Calculated properties

PtSSe in P-6m2, on the lattice of MoSSe by r²SCAN+rVV10 -> electronic density of states near the Fermi level (within about 0.2 eV) 0.646 states/eV per atom
Li3Zr2Ir3B in R3m, -1.5% uniaxial strain along [0001] by PET-OMAD-S (machine-learned potential) -> ΔE vs. the undeformed cell 1.845 meV/atom, uniaxial stress (+ tensile, − compressive) -2.886 GPa